{"compound": "Pt₁₀In₂CS", "space_group": "Pmmm", "method": "DFT (PBEsol)", "density of states within about 0.4 eV of the Fermi energy [states/eV per atom]": 0.399}
{"compound": "PbSiGe₂", "space_group": "P3m1", "method": "DFT (PBEsol)", "density of states within about 0.4 eV of the Fermi energy [states/eV per atom]": 0.177}
{"compound": "Ti₄GeSi₇", "space_group": "C2", "system": "+1% axial strain in the [001] direction", "method": "DFT (PBEsol)", "remark": "doubtful: the average over energy may be far from the value at the Fermi level itself, and can even change the other way", "density of states within about 0.4 eV of the Fermi energy [states/eV per atom]": 0.359}
{"compound": "IrCo", "space_group": "R-3m", "system": "-2.4% biaxial strain in the (11-20) plane, other dimensions held", "method": "DFT (PBE)", "density of states within about 0.4 eV of the Fermi energy [states/eV per atom]": 1.221, "maximum site-projected spin moment [μB]": 1.343}
{"compound": "AgCu₁₁Al₄", "space_group": "P4̄m2", "system": "at 3 GPa", "method": "PBEsol+D3(BJ)", "density of states within about 0.4 eV of the Fermi energy [states/eV per atom]": 0.296}
{"compound": "Ta₃Nb₃V₂N₈", "space_group": "P3m1", "system": "-1% axial strain in the [112̄0] direction", "method": "DFT (PBEsol)", "density of states within about 0.4 eV of the Fermi energy [states/eV per atom]": 0.130, "strain energy [meV/atom]": 1.806, "tension-positive uniaxial stress [GPa]": -5.608}
{"compound": "Rh₂NiAgAl₁₂", "space_group": "I4/mmm", "system": "at 6 GPa", "method": "DFT-LDA", "density of states within about 0.4 eV of the Fermi energy [states/eV per atom]": 0.339}
{"compound": "BaSr₂Ru₃O₉", "space_group": "P4/mmm", "system": "-1% axial strain in the [100] direction", "method": "DFT (PBE)", "density of states within about 0.4 eV of the Fermi energy [states/eV per atom]": 0.529, "degree of spin polarisation around E_F [%]": -4.97, "maximum site-projected spin moment [μB]": 1.402}
{"compound": "Hf₃NbO₈", "space_group": "P4/mmm", "method": "DFT (PBE)", "remark": "doubtful", "density of states within about 0.4 eV of the Fermi energy [states/eV per atom]": 0.309}
{"compound": "AuGaS₂", "space_group": "P6̄m2", "system": "in the AuGaSe₂ lattice", "method": "PBE+D3", "density of states within about 0.4 eV of the Fermi energy [states/eV per atom]": 0.611}
{"compound": "Sr₂HfRuO₆", "space_group": "I4/m", "method": "r2SCAN meta-GGA", "density of states within about 0.4 eV of the Fermi energy [states/eV per atom]": 0.243, "degree of spin polarisation around E_F [%]": -99.94, "maximum site-projected spin moment [μB]": 1.162}
{"compound": "Nb₃NiSe₆", "space_group": "P6₃22", "method": "RPBE", "remark": "not the ground state", "density of states within about 0.4 eV of the Fermi energy [states/eV per atom]": 0.597, "degree of spin polarisation around E_F [%]": -1.96, "maximum site-projected spin moment [μB]": 0.647}
{"compound": "InAuO", "space_group": "Cmme", "method": "r2SCAN+D3(BJ)", "density of states within about 0.4 eV of the Fermi energy [states/eV per atom]": 0.123}
{"compound": "WTe₂", "space_group": "Pmn2₁", "system": "+2% axial strain in the [010] direction", "method": "r2SCAN+D3(BJ)", "density of states within about 0.4 eV of the Fermi energy [states/eV per atom]": 0.248, "strain energy [meV/atom]": 5.120, "tension-positive uniaxial stress [GPa]": 3.004}
{"compound": "HfWTi₂O₈", "space_group": "Pm", "system": "+1% (001) biaxial strain", "method": "DFT (PBE)", "remark": "doubtful", "density of states within about 0.4 eV of the Fermi energy [states/eV per atom]": 0.431}
{"compound": "Au₂O₃I", "space_group": "R3̄m", "system": "at 12 GPa", "method": "DFT (PBEsol)", "density of states within about 0.4 eV of the Fermi energy [states/eV per atom]": 0.662}